Q: What does PBE give for the monoclinic Nb2W5 (001) surface (space group C2/m) (15.7 Å thin film) (remark: doubtful: it includes the strain energy of another functional's geometry)?
A: The E_surf is 3.5 J/m^2.

Q: What does PW91 give for the rhombohedral CoAl4 (10-11) surface (space group R-3m) (9.8 Å thin film) (remark: doubtful: it includes the strain energy of another functional's geometry)?
A: The E_surf is 1.1 J/m^2.

Q: What does PET-OMat-S (machine-learned potential) give for the rock-salt barium selenide (001) surface (space group Fm-3m) (6.6 Å thin film)?
A: The E_surf is 0.3 J/m^2.

Task: estimate the PET-OMAD-S (machine-learned potential) result for the tetragonal ScAg2 (100) surface (space group I4/mmm) (7.1 Å thin film).
Answer: E_surf 1.6 J/m^2

Task: estimate the revPBE result for the (11-20) surface of Ga3Al2P5 (space group R3m) (3.9 Å film) (remark: doubtful: it includes the strain energy of another functional's geometry).
Answer: E_surf 0.6 J/m^2

Task: estimate the PBEsol result for the (010) surface of Cd3SeTe2 (space group Imm2) (6.7 Å film).
Answer: E_surf 0.3 J/m^2

Q: What does LDA give for the (010) surface of PdNiSi2 (space group P21/m) (6.8 Å film) (remark: doubtful: it includes the strain energy of another functional's geometry)?
A: The E_surf is 1.8 J/m^2.

Q: What does LDA give for the (100) surface of Ga2AlSb3 (space group Imm2) (8.8 Å film) (remark: doubtful: it includes the strain energy of another functional's geometry)?
A: The E_surf is 0.7 J/m^2.

Q: What does PBE give for the fluorite-type PtSn2 (111) surface (3.7 Å thin film) (remark: doubtful: it includes the strain energy of another functional's geometry)?
A: The E_surf is 0.5 J/m^2.

Q: What does r²SCAN give for the (110) surface of AuPdZn2 (space group Fm-3m) (4.4 Å film)?
A: The E_surf is 1.1 J/m^2.

Task: estimate the PBE+D3 result for the rh-indium(III) oxide (0001) surface (7.3 Å thin film) (remark: doubtful: it includes the strain energy of another functional's geometry).
Answer: E_surf 1.4 J/m^2

Q: What does LDA give for the L12 LuGa3 (111) surface (4.8 Å thin film) (remark: doubtful: it includes the strain energy of another functional's geometry)?
A: The E_surf is 1.2 J/m^2.

In the lab, Ga (Cmce) shows a mean surface energy of 0.77 J/m² (293 K).
Q: What does rev-vdW-DF2 give for the rhombohedral gallium (0001) surface (space group R-3m) (18.4 Å thin film) (remark: doubtful: it includes the strain energy of another functional's geometry)?
A: The E_surf is 0.7 J/m^2.

Q: What does PBEsol give for the hexagonal Ba2PtAuAs2 (11-20) surface (space group P-6m2) (6.6 Å thin film)?
A: The E_surf is 0.8 J/m^2.

Task: estimate the PBEsol result for the rhombohedral ordered CdS0.5Se0.5 (11-20) surface (space group R3m) (4.2 Å thin film).
Answer: E_surf 0.3 J/m^2

Task: estimate the PBEsol+D3(BJ) result for the (11-20) surface of MgCd3ZnTe5 (space group R3m) (6.8 Å film) (remark: doubtful: it includes the strain energy of another functional's geometry).
Answer: E_surf 0.6 J/m^2

Q: What does r2SCAN+rVV10 give for the hcp iridium (10-10) surface (space group P63/mmc) (11.9 Å thin film) (remark: doubtful: it includes the strain energy of another functional's geometry)?
A: The E_surf is 2.9 J/m^2.

Q: What does WC give for the orthorhombic IrNiGeSi (100) surface (space group Pmn21) (3.5 Å thin film) (remark: doubtful: it includes the strain energy of another functional's geometry)?
A: The E_surf is 1.6 J/m^2.

Task: estimate the PBE result for the (11-20) surface of WRu (space group R-3m) (8.3 Å film) (remark: doubtful: it includes the strain energy of another functional's geometry).
Answer: E_surf 2.7 J/m^2

Task: estimate the PBEsol result for the (010) surface of PtNiGeSi (space group Pmc21) (17.6 Å film).
Answer: E_surf 2.1 J/m^2

Q: What does PBE give for the trigonal Sn3SSe2 (10-10) surface (space group P-3m1) (7.2 Å thin film) (remark: doubtful: it includes the strain energy of another functional's geometry)?
A: The E_surf is 0.2 J/m^2.

Task: estimate the optB88-vdW result for the (11-20) surface of Ga2NP (space group P3m1) (3.6 Å film) (remark: doubtful: it includes the strain energy of another functional's geometry).
Answer: E_surf 0.5 J/m^2

Task: estimate the PET-OMAD-S (machine-learned potential) result for the tetragonal V3B2 (100) surface (space group P4/mbm) (11.5 Å thin film).
Answer: E_surf 4.0 J/m^2

Task: estimate the PBE result for the B1 potassium fluoride (001) surface (13.6 Å thin film).
Answer: E_surf 0.2 J/m^2